Computed values

Within RPBE on rescaled r2SCAN geometries, an unsupported nanowire of diameter 0.63 nm with its axis along [111], made of TiN [Fm-3m, cubic] (24 atoms/cell, cell formula Ti12N12) (remark: this method missed its lab check on elements' work functions) is found to have a work function Φ of 3.16 eV. An O atom (bonded to 1 Ga and 2 Zn; 2.88 Å from the defect) at interstitial H (charge +1; as a hydroxyl; nearest metals Ga at 2.4 Å, Zn at 2.4 Å, Zn at 2.6 Å, Ga at 3.2 Å and Zn at 3.4 Å) in amorphous indium gallium zinc oxide with an atomic ratio of In:Ga:Zn = 1:3:6 was studied in DFT (r2SCAN) (remark: not checked against measurements; a learned potential made the glass; without the cell's charged background, about 0.2 eV higher per unit of positive charge; with the core hole its sign may differ), where its initial-state ΔBE(O 1s) vs. the O mean in the defect-free film equals -0.01 eV and its change in the atom's initial-state O 1s binding energy on introducing the defect equals -0.06 eV. A N–Cu defect pair (N_O–Cu_i) in alpha-quartz SiO2 [P3_221, trigonal] (+1 charge state, S = 1/2, symmetry close to C1) was studied in r2SCAN on HSE06 geometries, where its spin population summed over all Cu atoms equals 0.56 electrons, its spin population summed over all N atoms equals 0.27 electrons, its spin population summed over all O atoms equals 0.16 electrons and its spin population summed over all Si atoms equals 0.01 electrons. Within harmonic transition-state theory on RPBE//rev-vdW-DF2, the SiI3CH2CHCH2* → CH2CHCH2* + SiI3* reaction on silicon-terminated PtSi(011) (axes b < a < c) (remark: a pose with a barely broken bond is lower; a much lower path may exist; only an estimate, as no saddle converged) is found to have a log10 of the backward rate constant in site⁻¹ s⁻¹ at 300 °C and unit coverages of -3.3. The reaction O-H* + Ru(EtCp)2 → O-Ru(EtCp)* + EtCpH (Ru(EtCp)2 = bis(ethylcyclopentadienyl)ruthenium) at a full inhibitor layer of acetylacetone (enol) (bound by Hacac + OH* → C5H7O2* + H2O; 3.1 per nm²) on amorphous Ta2O5 with 4.7×10¹⁴ OH/cm² (1.27 nm² surface unit cell) was studied in ωB97M-V//r2SCAN+rVV10 (remark: not checked against measurements; one patch of a glass that a learned potential made; the slab has a lower form), where its energy of the adsorbed products relative to the separated reactants equals 1.08 eV and its net reaction energy with reactants and products at infinite separation equals 1.59 eV. Bis(ethylcyclopentadienyl)ruthenium adsorbed on a full inhibitor layer of acetylacetone (enol) (bound by Hacac + NH2* → C5H7O2* + NH3; 3.4 per nm²), less one molecule per cell, on amorphous Si3N4 with 4.3 NH2 and 4.3 NH per nm² (1.16 nm² cell) was studied in ωB97M-V//r2SCAN+rVV10 (remark: not checked against measurements; one patch of a glass that a learned potential made; the slab has a lower form), where its energy of molecular adsorption, with negative values meaning bound equals -0.94 eV. A C atom (bonded to 3 H and N; one of 2 alike) of intact adsorbed HNMe2 on O(2×1)/Mo(110) with threefold-hollow adsorption at θ_O = 0.5 (adsorbed at an areal density of 0.89/nm²) was studied in PBEsol ΔSCF on r2SCAN+rVV10 geometries (remark: its lab check passed, but had no case like this), where its C 1s core-level binding energy relative to E_F (calibrated against one experimental peak) equals 285.65 eV. Within HSE06 on r2SCAN geometries, an In atom (neighbours O at 2.07, 2.10, 2.14, 2.19 and 2.27 Å; nearest metal Zn at 3.02 Å; 4.21 Å from the defect) at an O vacancy (charge +1; the missing O was bonded to 1 In, 1 Ga and 1 Zn; nearest metals In at 1.8 Å, Ga at 2.2 Å, Zn at 2.2 Å, Zn at 2.8 Å and Ga at 3.0 Å) in a-InGaZnO4 cooled at a rate of 3 × 10¹² K/s (remark: a learned potential made the glass; it may ionize in a larger cell; this form is never the stable one in HSE06) is found to have a s-like net spin within the atom's PAW radius of 0.004 electrons, an atomic p spin population (PAW sphere) of 0.001 electrons and a n_d↑ − n_d↓ in the atom's PAW sphere of 0.000 electrons. C-doped SiGe (F-43m, 7.3×10²⁰ cm⁻³, 3.12% of Ge sites substituted) (periodically doped ordered alloy, neutral impurities, r2SCAN cell parameters from before doping, excluding SOC) was studied in HSE06 on r2SCAN geometries (remark: not checked against measurements), where its electron–dopant scattering potential (rms matrix element × cell volume) for states 0.57 Å⁻¹ apart and 0.04 eV from the band edge equals 42 eV Å³. Within vdW-DF2, NMe3 adsorbed on bare Co(0001) (coverage 1.19 per nm², intact) (remark: the same calculation in r2SCAN+rVV10 missed its lab check) is found to have an adsorbate binding energy E_b (more negative = stronger binding) of -0.70 eV. Within r2SCAN+rVV10, polar orthorhombic (Pca21) Hf0.5Zr0.5O2 ((111) film at -3% biaxial strain, one quasi-random Hf16Zr16O64 cell, single domain, axis 1 the long one and 3 along the polarization as counted from fluorite) (remark: not checked against measurements) is found to have a stiffness matrix element C44 of 97 GPa, a stiffness matrix element C55 of 107 GPa and a stiffness matrix element C66 of 147 GPa. an extra Ru atom in amorphous La2Si2O7 (charge 0, mean over cells' lowest sites) was studied in DFT (r2SCAN) (remark: not checked against measurements; a learned potential made the glass), where its E_sol (ref. bulk Ru) equals 3.36 eV and its solution energy (atomic Ru reference) equals -2.91 eV. an isolated slab with 5 metal-atom layers built from bulk ferroelectric Pca21 HfO2 in the (111) orientation ([001] polar axis, oxygen replaced with nitrogen on the positive face and with fluorine on the negative, 1 per face per 45 Å² cell) was studied in LDA on r2SCAN+rVV10 geometries (remark: not checked against measurements), where its surface formation energy (mean of both faces, relative to the crystal and free HF and NH3 and H2O at 0 K) equals 1.68 J/m^2, its energy relative to the bulk monoclinic (P21/c) phase and free HF and NH3 and H2O at 0 K equals 519.9 meV per cation, its parent-crystal ΔE vs. bulk monoclinic (P21/c) equals 48.6 meV per cation, its energy change from the bare film (per pair of charges put on the faces, taking up HF and NH3 and giving off H2O, negative if favorable) equals 0.070 eV and its vacuum level (VL) offset of the +P face with respect to the −P face equals -0.39 eV. polar orthorhombic (Pca21) ZrO2 with Ce on 12.5% of the cation sites (stress-free, one quasi-random Zr28Ce4O64 cell, uniform polarization reversal with the polar and spacer layers swapping roles) was studied in DFT (PBEsol) (remark: the same calculation in r2SCAN+rVV10 missed its lab check; real films switch at far lower fields), where its E_c,int from the path's maximum slope, forward direction equals 6.6 MV/cm and its intrinsic switching field from the maximum slope of the energy path, backward equals 5.8 MV/cm. Within RPBE//rev-vdW-DF2, the reaction Ni(acac)2* → Ni(acac)* + acac* on Ni/Si-terminated NiSi(111) (acac: acetylacetonate) (remark: DFT didn't follow the whole path) is found to have a saddle-point energy with respect to the gaseous reactant of 0.21 eV. Within DFT (r2SCAN), interstitial P in Si-I (remark: the spin is unsure; a lower state may be missing) is found to have an unpaired-spin count for q = +1 of 0.0, an unpaired-spin count for q = 0 of 1, an unpaired-spin count for q = -1 of 0.0 and a P local moment for q = 0 (PAW sphere) of 0.23 μ_B. gaseous Cl2O (name: dichlorine monoxide) was studied in r2SCAN-D4//ωB97X-D3(BJ), where its adiabatic IP equals 10.45 eV. the second transition state in the aqueous cleavage of the Si-C bond of Si(OH)3-CH2NH2 (a cluster model of a low-k film, as made or after a plasma) by water (3 further explicit waters, in pure water, associative path; at this point: Si-C breaks and H transfer) was studied in B3LYP-D4/C-PCM, where its interatomic distance r(Si-C) for the bond to the departing group equals 2.742 angstrom and its abs(ν_imag) equals 294 cm^-1. a vacuum-separated Hf0.5Zr0.5O2 (111) slab containing 5 cation layers and constructed from the monoclinic structure (space group P21/c) (bare, with alternating planes of hafnium and zirconium) was studied in r2SCAN+rVV10 (remark: the same calculation in HSE06 missed its lab check; the k-mesh can miss a band edge), where its ionization energy (IE) from the bulk VBM to the mean vacuum level of the two faces equals 7.28 eV. Within DD-r2SCAN, a Pt substitutional on Ga in hexagonal GaN (spin magnetic moments of 3 and 2 μB in charge states 0 and -1, respectively) (remark: such values missed their lab check) is found to have an E_em^vert (e⁻ capture, initial q = 0) of 0.52 eV, a vertical photoionisation energy for electron release from charge state -1 of 1.73 eV, a vertical emission energy for radiative hole capture at charge state -1 of 1.96 eV and a vertical photoionization energy for hole emission from charge state 0 of 3.17 eV. wurtzite Al0.75Sc0.25N with 4.17% of the anions replaced by As (fully relaxed Al36Sc12N46As2 supercell, one special quasi-random structure) was studied in r2SCAN+rVV10, where its ECN(As) equals 4.3 and its average length of bonds to As equals 2.402 angstrom. The reaction Si-O + HCl → Si-Cl + H-O of one molecule with one Si-O bond in OSG (SiCOH) with one methyl group per Si atom (modeled as Si22C22O33H66) (for one representative 1.63 Å Si–O bond, attacked Si coordinated by 3 O and 1 C, leaving O by 2 Si, Si–O–Si angle 145°) was studied in transition-state theory on r2SCAN+rVV10 (remark: not checked against measurements; the glass is a bond-switching model; rough, as the saddle's unstable mode wasn't resolved; no tunnelling or back reaction), where its common logarithm of the preexponential factor A in s⁻¹ (T = 900 °C, zero-point contribution included) equals 11.5. Within DFT (r2SCAN), an O atom (bonded to 3 In and 1 Zn; 2.85 Å from the defect) at interstitial H (charge -1; as H on metal; nearest metals In at 1.7 Å, In at 1.9 Å, In at 2.7 Å, In at 2.8 Å and In at 3.4 Å) in amorphous In-Zn oxide (In:Zn = 1:1) (remark: such values missed their lab check; a learned potential made the glass; usually not the lowest form at this charge; the sign means little, as η is near 1) is found to have a C_Q (e²qQ/h) of ¹⁷O of -2.56 MHz and a η_Q of 0.93. gaseous In(NH3)⁺ (singlet, cation of: ammineindium) was studied in ωB97X-D3(BJ), where its zero-point vibrational energy (ZPVE) equals 1.018 eV, its lowest vibrational frequency in the harmonic approximation equals 244 cm^-1 and its highest harmonic frequency equals 3572 cm^-1. the gas-phase ion-pair formation e⁻ + Ta(NtBu)(OH)2 → Ta(NtBu)(OH)⁺ + OH⁻ + e⁻ was studied in PBE0-D3(BJ)//ωB97X-D3(BJ) (remark: not checked against measurements), where its thermodynamic threshold energy at 0 K equals 10.35 eV. the gas-phase dissociative ionization e⁻ + V(NMe2) → V + NMe2⁺ + 2 e⁻ was studied in ωB97M-V//ωB97X-D3(BJ) (remark: not checked against measurements; a ground state's spin is unsure; the ion is taken intact, though it has a lower isomer), where its thermodynamic threshold energy at 0 K equals 11.60 eV. An unsupported nanowire of diameter 0.87 nm with its axis along [10-10], made of Os [P6_3/mmc, hexagonal] (20 atoms per unit cell) was studied in RPBE on rescaled r2SCAN geometries (remark: this method missed its lab check on elements' work functions), where its work function Φ equals 4.58 eV. Within r2SCAN-D4//ωB97X-D3(BJ), gaseous SnF (name: tin monofluoride) (remark: not checked against measurements) is found to have a vertical ionization potential of 7.39 eV, an adiabatic IP of 7.34 eV, a vertical electron affinity EA_v of 1.16 eV, an AEA of 1.22 eV and an anion VDE of 1.28 eV. The initial uptake of MoCl5 after the inhibitor butylphosphonic acid (100 Pa; a full layer wherever it stays) on TiN(111) with a monolayer of O occupying the next N sites and an H:O ratio of 1:3 in that layer, versus amorphous SiO2 with 4.1 OH per nm² (p_precursor = 10 Pa) was studied in transition-state theory on rev-vdW-DF2//r2SCAN+rVV10 (no better than guessing on published processes) (remark: this method missed its lab check on sticking probabilities; first steps on ideal surfaces, not a film's selectivity; one patch of a glass that a learned potential made; the slab has a lower form; this approach missed its lab check on selectivity; uptake on SiO2 is rough; uptake on oxidised TiN is rough), where its log10 of the uptake rate ratio, surface-oxidized TiN versus SiO2, 250 °C equals 5.7, its log10 of the uptake rate ratio, surface-oxidized TiN versus SiO2, 400 °C equals 5.4 and its log10 of the uptake rate ratio, surface-oxidized TiN versus SiO2, 550 °C equals 5.1. Within r2SCAN+rVV10, the reaction GeH2* → Ge* + H2(g) (elimination from an adsorbed fragment; the group's H leaves with one of its own H atoms) bridging neighbouring atoms of two dimers in one row (Ge and Ge) on otherwise adsorbate-free Si(001)-(2×1) capped by one monolayer of Ge (surface cell area 2.36 nm²) (remark: not checked against measurements; other bonds change too; the surface rearranged as it relaxed) is found to have an E_rxn to fully separated products of 0.24 eV, an energy of reaction to the adsorbed products (desorption not included) of 0.23 eV and an energy needed to release the adsorbed product into the gas phase of 0.02 eV. Within rev-vdW-DF2//r2SCAN+rVV10, the reaction AlMe2(OiPr) → AlMe(OiPr)* + Me* (AlMe2(OiPr) = isopropoxodimethylaluminium) on clean (111) surface of copper (0.88 nm² surface unit cell) (remark: not checked against measurements) is found to have an energy of the adsorbed products relative to the separated reactants of -0.96 eV. The etch step *RuO2 + *Cl → RuO2Cl(g) (the Ru is an adatom, and takes Cl from the terrace) on Ru(0001) + 4.0 Cl nm⁻² (terrace) (surface unit cell of 1.01 nm²) was studied in rev-vdW-DF2//r2SCAN+rVV10 (remark: not checked against measurements), where its ΔE_rxn before desorption of the products equals 0.57 eV and its reaction energy to the adsorbed product in its lowest form found equals 0.43 eV.